Q: What does HSE give for the Ni interstitial in beta-Ga₂O₃ (remark: a lower state may be missing; a further charge may be stable; the carriers may be the host's own; a charge may not be stable; this method missed its lab check)?
A: The q_max (stable charge states) is 4 e.